Computed values

- Mn<sub>3</sub>V<sub>2</sub>O<sub>10</sub> in C2/m, monoclinic: r²SCAN+rVV10 formation energy -2.19 eV per atom
- V2Si2O8(OH)2·H2O in P21212, (001) surface: r²SCAN+U+rVV10 surface energy 0.34 J/m²
- Nb<sub>3</sub>Cd in P4/nmm, tetragonal, (001) surface plane: r2SCAN work function 4.01 eV
- Mg<sub>5</sub>Pd<sub>6</sub>Si in Cmmm, orthorhombic, (110) surface plane: r2SCAN surface energy 1.35 J/m²
- AgZnInTe<sub>3</sub> in Cm, monoclinic: r²SCAN+rVV10 density 5.87 g/cm³, energy above competing phases 14 meV/atom, cohesive energy 2.86 eV/atom
- Be<sub>3</sub>WO<sub>4</sub>N<sub>4</sub>F<sub>4</sub> in Pna2<sub>1</sub>, orthorhombic: r2SCAN density 3.21 g/cm³, energy above competing phases 36 meV/atom, cohesive energy 5.57 eV/atom
- TlBa<sub>2</sub>NbO<sub>6</sub> in Fm-3m, cubic, (210) surface plane: r2SCAN surface energy 1.04 J/m²
- GeAs<sub>2</sub>Te<sub>4</sub> in R-3m, rhombohedral: r²SCAN+D4 formation energy 0.01 eV per atom
- ordered ScGa<sub>2.5</sub>Al<sub>0.5</sub>O<sub>6</sub> in P2<sub>1</sub>, monoclinic: r2SCAN formation energy -2.66 eV per atom
- Sc3Ti2Pt3 in P63/mcm: r2SCAN largest atomic moment 0.54 μB, magnetisation 0.18 T, size of the spin polarisation at Fermi level 6 %, lead of parallel spins over the best other order 10 meV per magnetic atom
- Cu2GaAlO4 in R-3m, N on O's site: the study of a defect in HSE06 (with r²SCAN's lattice and size correction) defect's acceptor level by HSE06, above the valence-band top 0.55 eV, defect's deepest level by HSE06, from the nearer band edge 0.55 eV
- Ti<sub>6</sub>GaGe<sub>5</sub>Sb<sub>4</sub>Te<sub>2</sub> in Pmm2, orthorhombic: r2SCAN formation energy -0.49 eV per atom